DFT results

We ran r²SCAN+rVV10 on Rb₂ZnGeSe₄ (No. 121) ((100)-plane biaxial strain: -1%) and found that its cell volume per atom is 27.1 Å3/atom.